formula  symmetry  functional  result
rhombohedral Tl<sub>2</sub>Mg(SeO<sub>3</sub>)<sub>2</sub>  #166  HSE  calculated direct band gap 4.27 eV; calculated electronic band gap E<sub>g</sub> with SOC included 3.64 eV; calculated smallest same-k valence-to-conduction gap with SOC 3.64 eV
monoclinic RbGeBr<sub>2</sub>F  #11  HSE  calculated direct band gap 4.49 eV; calculated electronic band gap E<sub>g</sub> with SOC included 4.39 eV
orthorhombic KLi<sub>2</sub>As  #59  HSE  calculated direct band gap 1.37 eV; calculated electronic band gap E<sub>g</sub> with SOC included 1.36 eV
orthorhombic Y<sub>3</sub>UO<sub>7</sub>  #63  HSE  calculated direct band gap 3.53 eV
rhombohedral NaNi<sub>2</sub>NpO<sub>6</sub>  #146  HSE  calculated direct band gap 2.48 eV; calculated electronic band gap E<sub>g</sub> with SOC included 2.27 eV
hexagonal Y<sub>2</sub>OSeF<sub>2</sub>  #176  HSE  calculated direct band gap 3.88 eV; calculated electronic band gap E<sub>g</sub> with SOC included 3.78 eV
monoclinic Na<sub>4</sub>FeO<sub>3</sub>  #9  HSE  calculated direct band gap 2.58 eV
monoclinic CaFeGe<sub>2</sub>O<sub>6</sub>  #14  HSE  calculated direct band gap 2.30 eV
monoclinic Na<sub>2</sub>LiVF<sub>6</sub>  #14  HSE  calculated direct band gap 3.68 eV
C6H20CuNiO16  P-1  r2SCAN+U+rVV10  calculated direct band gap 1.78 eV
Li2NpTe3  C2/m  HSE  calculated direct band gap 1.49 eV
Sc2I2Br  C2/m  r2SCAN+rVV10  calculated direct band gap 0.92 eV; calculated electronic band gap E<sub>g</sub> with SOC included 0.59 eV
orthorhombic La<sub>2</sub>MnO<sub>2</sub>Se<sub>2</sub>  #36  HSE  calculated direct band gap 2.69 eV
CsB9H14  P-1  r²SCAN  calculated direct band gap 4.09 eV
tetragonal Cd<sub>2</sub>PoSe  #115  r2SCAN+rVV10  calculated direct band gap 0.17 eV; calculated electronic band gap E<sub>g</sub> with SOC included 0.00 eV
cubic Na<sub>6</sub>NiCl<sub>8</sub>  #225  HSE  calculated direct band gap 4.70 eV